First-principles data

Be on Ga's site next to a vacancy of Ga in zinc-blende GaAs (F-43m) (net spin 3 μB at charge -1 and 2 μB at charge -2, in a metastable form at charge -1) was studied in DFT (r2SCAN) (remark: the spin is unsure; the pair isn't bound at some charges), where its mass-weighted structural difference ΔQ = (Σ m_i ΔR_i²)^½ between charge states -1 and -2 equals 2.47 amu^½ Å and its largest shift in atomic position between the relaxed -1 and -2 charge states equals 0.13 angstrom.